Calculated properties

Formula	System	Functional	Remark	Result
amorphous In-Ga oxide (In:Ga = 1:1)	O atom (bonded to 1 In and 2 Ga; 3.85 Å from the defect) at interstitial H (charge -1; as a hydroxyl; nearest metals In at 2.4 Å, In at 2.5 Å, Ga at 2.8 Å, In at 2.9 Å and In at 3.0 Å)	r²SCAN	not checked against measurements; a learned potential made the glass; it may ionize in a larger cell; metals trap two of the electrons, and in HSE06 such forms are almost never as stable as charge +1; includes a lasting rearrangement of the glass; without the cell's charged background, about 0.2 eV higher per unit of positive charge; with the core hole its sign may differ	initial-state O 1s binding-energy shift (relative to its element's mean in the defect-free film) 0.01 eV; initial-state O 1s binding-energy shift (relative to the same atom without the defect) -0.14 eV
amorphous InGaZnO₄	O atom (bonded to 1 In, 1 Ga and 2 Zn; 3.32 Å from the defect) at an O vacancy holding one H (charge +1; as H on metal; the missing O was bonded to 1 In and 3 Zn; nearest metals Zn at 1.9 Å, Zn at 2.0 Å, In at 2.0 Å, Zn at 2.8 Å and Zn at 3.3 Å)	r²SCAN	not checked against measurements; a learned potential made the glass; includes a lasting rearrangement of the glass; without the cell's charged background, about 0.2 eV higher per unit of positive charge; with the core hole its sign may differ	initial-state O 1s binding-energy shift (relative to its element's mean in the defect-free film) 0.21 eV; initial-state O 1s binding-energy shift (relative to the same atom without the defect) 0.18 eV
bilayer of a-HfO₂ on top of a-In₃GaZn₂O₈	model's only O atom bonded to three Ga and one Zn in the amorphous In3GaZn2O8 in a stack	PBEsol on HSE06 geometries	atoms' shifts narrowly missed their lab check; one small model of the interface	initial-state O 1s binding-energy shift (relative to the mean line inside the amorphous In3GaZn2O8) 0.43 eV
amorphous In-Ga-Zn oxide (In:Ga:Zn = 3:1:2)	O atom (bonded to 3 In and 1 Zn; 3.29 Å from the defect) at interstitial H (charge +1; as a hydroxyl; nearest metals Zn at 2.5 Å, In at 2.5 Å, Zn at 2.7 Å, In at 2.8 Å and Ga at 3.5 Å)	r²SCAN	not checked against measurements; a learned potential made the glass; includes a lasting rearrangement of the glass; without the cell's charged background, about 0.2 eV higher per unit of positive charge; with the core hole its sign may differ	initial-state O 1s binding-energy shift (relative to its element's mean in the defect-free film) 0.48 eV; initial-state O 1s binding-energy shift (relative to the same atom without the defect) 0.29 eV
amorphous phase of In-Ga-Zn-O with 1:2:1 cation stoichiometry	O atom (bonded to 1 In and 2 Ga; 3.84 Å from the defect) at interstitial H (charge -1; as a hydroxyl; nearest metals Ga at 2.4 Å, In at 2.5 Å, Ga at 3.0 Å, In at 3.3 Å and Ga at 3.3 Å)	r²SCAN	not checked against measurements; a learned potential made the glass; metals trap two of the electrons, and in HSE06 such forms are almost never as stable as charge +1; includes a lasting rearrangement of the glass; without the cell's charged background, about 0.2 eV higher per unit of positive charge; with the core hole its sign may differ	initial-state O 1s binding-energy shift (relative to its element's mean in the defect-free film) 0.33 eV; initial-state O 1s binding-energy shift (relative to the same atom without the defect) 0.05 eV
amorphous In-Zn oxide (In:Zn = 1:5)	O atom (bonded to 2 In and 2 Zn; 3.49 Å from the defect) at an O vacancy (charge +2; the missing O was bonded to 4 Zn; nearest metals Zn at 1.7 Å, Zn at 2.1 Å, Zn at 2.9 Å, Zn at 2.9 Å and Zn at 3.0 Å)	r²SCAN	not checked against measurements; a learned potential made the glass; without the cell's charged background, about 0.2 eV higher per unit of positive charge; with the core hole its sign may differ	initial-state O 1s binding-energy shift (relative to its element's mean in the defect-free film) -0.18 eV; initial-state O 1s binding-energy shift (relative to the same atom without the defect) -0.28 eV
amorphous indium gallium oxide with an atomic In:Ga ratio of 1:2	O atom (bonded to 2 In and 1 Ga; 3.58 Å from the defect) at interstitial H (charge -1; as a hydroxyl; nearest metals In at 2.4 Å, In at 2.7 Å, In at 2.7 Å, In at 2.8 Å and In at 3.0 Å)	r²SCAN	not checked against measurements; a learned potential made the glass; it may ionize in a larger cell; metals trap two of the electrons, and in HSE06 such forms are almost never as stable as charge +1; includes a lasting rearrangement of the glass; without the cell's charged background, about 0.2 eV higher per unit of positive charge; with the core hole its sign may differ	initial-state O 1s binding-energy shift (relative to its element's mean in the defect-free film) -0.23 eV; initial-state O 1s binding-energy shift (relative to the same atom without the defect) 0.10 eV
amorphous phase of In-Ga-Zn-O with 4:2:3 cation stoichiometry	O atom (bonded to 2 In and 1 Ga; 2.78 Å from the defect) at interstitial H (charge -1; as H on metal; nearest metals Ga at 1.8 Å, In at 1.8 Å, Zn at 2.5 Å, In at 2.8 Å and Ga at 2.8 Å)	r²SCAN	not checked against measurements; a learned potential made the glass; usually not the lowest form at this charge; without the cell's charged background, about 0.2 eV higher per unit of positive charge; with the core hole its sign may differ	initial-state O 1s binding-energy shift (relative to its element's mean in the defect-free film) -0.45 eV; initial-state O 1s binding-energy shift (relative to the same atom without the defect) -0.18 eV
amorphous In-Ga-Zn oxide (In:Ga:Zn = 2:1:1)	O atom (bonded to 3 In and 1 Ga; 2.61 Å from the defect) at an O vacancy holding one H (charge +1; as H on metal; the missing O was bonded to 2 In, 1 Ga and 1 Zn; nearest metals In at 2.1 Å, Zn at 2.2 Å, In at 2.2 Å, Ga at 2.5 Å and Zn at 3.0 Å)	r²SCAN	not checked against measurements; a learned potential made the glass; without the cell's charged background, about 0.2 eV higher per unit of positive charge; with the core hole its sign may differ	initial-state O 1s binding-energy shift (relative to its element's mean in the defect-free film) 0.51 eV; initial-state O 1s binding-energy shift (relative to the same atom without the defect) 0.11 eV
amorphous indium gallium oxide with an atomic In:Ga ratio of 2:1	O atom (bonded to 1 In and 2 Ga; 2.75 Å from the defect) at an O vacancy (charge +2; the missing O was bonded to 1 In and 2 Ga; nearest metals Ga at 2.3 Å, Ga at 2.4 Å, In at 2.4 Å, Ga at 3.1 Å and Ga at 3.1 Å)	r²SCAN	not checked against measurements; a learned potential made the glass; the structure isn't a minimum in HSE06; includes a lasting rearrangement of the glass; without the cell's charged background, about 0.2 eV higher per unit of positive charge; with the core hole its sign may differ	initial-state O 1s binding-energy shift (relative to its element's mean in the defect-free film) 0.53 eV; initial-state O 1s binding-energy shift (relative to the same atom without the defect) 0.48 eV
amorphous In-Ga-Zn oxide (In:Ga:Zn = 1:3:2)	O atom (bonded to 2 Ga and 1 Zn; 3.92 Å from the defect) at interstitial H (charge +1; as a hydroxyl; nearest metals Ga at 2.4 Å, In at 2.7 Å, In at 2.7 Å, Ga at 3.0 Å and Zn at 3.3 Å)	r²SCAN	not checked against measurements; a learned potential made the glass; without the cell's charged background, about 0.2 eV higher per unit of positive charge; with the core hole its sign may differ	initial-state O 1s binding-energy shift (relative to its element's mean in the defect-free film) 0.15 eV; initial-state O 1s binding-energy shift (relative to the same atom without the defect) 0.07 eV
amorphous phase of In-Ga-Zn-O with 3:1:1 cation stoichiometry	O atom (bonded to 4 In; 3.93 Å from the defect) at interstitial H (charge -1; as H on metal; nearest metals In at 1.8 Å, In at 2.2 Å, Ga at 2.9 Å, In at 3.0 Å and Zn at 3.7 Å)	r²SCAN	not checked against measurements; a learned potential made the glass; usually not the lowest form at this charge; includes a lasting rearrangement of the glass; without the cell's charged background, about 0.2 eV higher per unit of positive charge; with the core hole its sign may differ	initial-state O 1s binding-energy shift (relative to its element's mean in the defect-free film) 0.07 eV; initial-state O 1s binding-energy shift (relative to the same atom without the defect) 0.10 eV
amorphous indium zinc oxide with an atomic In:Zn ratio of 1:2	O atom (bonded to 2 In and 1 Zn; 3.07 Å from the defect) at an O vacancy (charge 0; the missing O was bonded to 3 In and 1 Zn; nearest metals In at 1.2 Å, Zn at 2.1 Å, In at 2.3 Å, In at 3.1 Å and In at 3.2 Å)	r²SCAN	not checked against measurements; a learned potential made the glass; the structure isn't a minimum in HSE06; with the core hole its sign may differ	initial-state O 1s binding-energy shift (relative to its element's mean in the defect-free film) -0.42 eV; initial-state O 1s binding-energy shift (relative to the same atom without the defect) 0.17 eV
amorphous phase of In-Ga-Zn-O with 1:1:4 cation stoichiometry	O atom (bonded to 1 In and 3 Zn; 3.34 Å from the defect) at an O vacancy holding one H (charge -1; as H on metal; the missing O was bonded to 4 Zn; nearest metals Zn at 1.5 Å, Zn at 1.7 Å, In at 2.1 Å, Zn at 2.7 Å and Zn at 3.3 Å)	r²SCAN	not checked against measurements; a learned potential made the glass; it may ionize in a larger cell; metals trap two of the electrons, and in HSE06 such forms are almost never as stable as charge +1; without the cell's charged background, about 0.2 eV higher per unit of positive charge; with the core hole its sign may differ	initial-state O 1s binding-energy shift (relative to its element's mean in the defect-free film) -0.27 eV; initial-state O 1s binding-energy shift (relative to the same atom without the defect) -0.06 eV
amorphous phase of In-Ga-Zn-O with 5:1:3 cation stoichiometry	O atom (bonded to 3 In and 1 Zn; 2.96 Å from the defect) (the higher in shift of 2 such) at an O vacancy holding one H (charge -1; as H on metal; the missing O was bonded to 1 Ga and 2 Zn; nearest metals In at 1.6 Å, In at 1.8 Å, Zn at 1.9 Å, Zn at 3.5 Å and In at 3.6 Å)	r²SCAN	not checked against measurements; a learned potential made the glass; it may ionize in a larger cell; metals trap two of the electrons, and in HSE06 such forms are almost never as stable as charge +1; without the cell's charged background, about 0.2 eV higher per unit of positive charge; with the core hole its sign may differ	initial-state O 1s binding-energy shift (relative to its element's mean in the defect-free film) 0.17 eV; initial-state O 1s binding-energy shift (relative to the same atom without the defect) 0.11 eV
amorphous phase of In-Ga-Zn-O with 1:1:2 cation stoichiometry	O atom (bonded to 1 In and 3 Zn; 3.27 Å from the defect) at an O vacancy (charge 0; the missing O was bonded to 1 In, 1 Ga and 2 Zn; nearest metals Ga at 1.7 Å, Zn at 1.7 Å, In at 1.8 Å, Zn at 2.3 Å and In at 3.4 Å)	r²SCAN	not checked against measurements; a learned potential made the glass; with the core hole its sign may differ	initial-state O 1s binding-energy shift (relative to its element's mean in the defect-free film) -0.40 eV; initial-state O 1s binding-energy shift (relative to the same atom without the defect) -0.22 eV
amorphous In-Ga-Zn oxide (In:Ga:Zn = 3:2:1)	O atom (bonded to 2 In and 1 Ga; 3.18 Å from the defect) at an O vacancy (charge +2; the missing O was bonded to 2 In and 1 Ga; nearest metals In at 2.2 Å, Ga at 2.3 Å, In at 2.6 Å, In at 3.0 Å and Ga at 3.4 Å)	r²SCAN	not checked against measurements; a learned potential made the glass; without the cell's charged background, about 0.2 eV higher per unit of positive charge; with the core hole its sign may differ	initial-state O 1s binding-energy shift (relative to its element's mean in the defect-free film) 0.22 eV; initial-state O 1s binding-energy shift (relative to the same atom without the defect) 0.11 eV
amorphous phase of In-Ga-Zn-O with 2:1:2 cation stoichiometry	O atom (bonded to 2 In, 1 Ga and 1 Zn; 3.04 Å from the defect) at interstitial H (charge -1; as a hydroxyl; nearest metals Zn at 2.4 Å, In at 2.5 Å, Zn at 2.7 Å, Zn at 2.7 Å and In at 2.9 Å)	r²SCAN	not checked against measurements; a learned potential made the glass; metals trap two of the electrons, and in HSE06 such forms are almost never as stable as charge +1; includes a lasting rearrangement of the glass; without the cell's charged background, about 0.2 eV higher per unit of positive charge; with the core hole its sign may differ	initial-state O 1s binding-energy shift (relative to its element's mean in the defect-free film) 0.15 eV; initial-state O 1s binding-energy shift (relative to the same atom without the defect) 0.34 eV
amorphous Ga2O3	O atom (bonded to 3 Ga; 2.91 Å from the defect) at an O vacancy holding one H (charge -1; as H on metal; the missing O was bonded to 3 Ga; nearest metals Ga at 1.7 Å, Ga at 1.9 Å, Ga at 2.3 Å, Ga at 3.4 Å and Ga at 3.6 Å)	r²SCAN	not checked against measurements; a learned potential made the glass; metals trap two of the electrons, and in HSE06 such forms are almost never as stable as charge +1; without the cell's charged background, about 0.2 eV higher per unit of positive charge; with the core hole its sign may differ	initial-state O 1s binding-energy shift (relative to its element's mean in the defect-free film) -0.51 eV; initial-state O 1s binding-energy shift (relative to the same atom without the defect) 0.08 eV
amorphous gallium zinc oxide with an atomic Ga:Zn ratio of 1:2	O atom (bonded to 2 Ga and 1 Zn; 2.76 Å from the defect) at interstitial H (charge -1; as a hydroxyl; nearest metals Zn at 2.4 Å, Ga at 2.5 Å, Zn at 2.5 Å, Zn at 2.5 Å and Ga at 3.0 Å)	r²SCAN	not checked against measurements; a learned potential made the glass; metals trap two of the electrons, and in HSE06 such forms are almost never as stable as charge +1; without the cell's charged background, about 0.2 eV higher per unit of positive charge; with the core hole its sign may differ	initial-state O 1s binding-energy shift (relative to its element's mean in the defect-free film) -0.04 eV; initial-state O 1s binding-energy shift (relative to the same atom without the defect) -0.09 eV
amorphous phase of In-Ga-Zn-O with 10:1:1 cation stoichiometry	O atom (bonded to 4 In; 4.00 Å from the defect) at interstitial H (charge -1; as H on metal; nearest metals In at 2.0 Å, In at 2.0 Å, In at 2.5 Å, In at 3.0 Å and Zn at 3.1 Å)	r²SCAN	not checked against measurements; a learned potential made the glass; usually not the lowest form at this charge; without the cell's charged background, about 0.2 eV higher per unit of positive charge; with the core hole its sign may differ	initial-state O 1s binding-energy shift (relative to its element's mean in the defect-free film) -0.32 eV; initial-state O 1s binding-energy shift (relative to the same atom without the defect) -0.01 eV
amorphous phase of In-Ga-Zn-O with 1:4:1 cation stoichiometry	O atom (bonded to 1 In and 2 Ga; 2.53 Å from the defect) at interstitial H (charge +1; as a hydroxyl; nearest metals Ga at 2.5 Å, Ga at 2.5 Å, Ga at 2.7 Å, Ga at 2.7 Å and Ga at 2.8 Å)	r²SCAN	not checked against measurements; a learned potential made the glass; without the cell's charged background, about 0.2 eV higher per unit of positive charge; with the core hole its sign may differ	initial-state O 1s binding-energy shift (relative to its element's mean in the defect-free film) 0.01 eV; initial-state O 1s binding-energy shift (relative to the same atom without the defect) 0.29 eV
amorphous phase of In-Ga-Zn-O with 2:2:1 cation stoichiometry	O atom (bonded to 2 In and 1 Ga; 2.71 Å from the defect) at interstitial H (charge -1; as H on metal; nearest metals In at 1.8 Å, In at 2.0 Å, Ga at 2.8 Å, In at 3.1 Å and Zn at 3.2 Å)	r²SCAN	not checked against measurements; a learned potential made the glass; usually not the lowest form at this charge; without the cell's charged background, about 0.2 eV higher per unit of positive charge; with the core hole its sign may differ	initial-state O 1s binding-energy shift (relative to its element's mean in the defect-free film) 0.48 eV; initial-state O 1s binding-energy shift (relative to the same atom without the defect) -0.04 eV
amorphous gallium zinc oxide with an atomic Ga:Zn ratio of 1:1	O atom (bonded to 2 Ga and 1 Zn; 2.32 Å from the defect) at an O vacancy (charge +2; the missing O was bonded to 2 Ga and 1 Zn; nearest metals Ga at 1.9 Å, Ga at 2.0 Å, Zn at 2.2 Å, Zn at 3.1 Å and Ga at 3.2 Å)	r²SCAN	not checked against measurements; a learned potential made the glass; without the cell's charged background, about 0.2 eV higher per unit of positive charge; with the core hole its sign may differ	initial-state O 1s binding-energy shift (relative to its element's mean in the defect-free film) 0.18 eV; initial-state O 1s binding-energy shift (relative to the same atom without the defect) 0.18 eV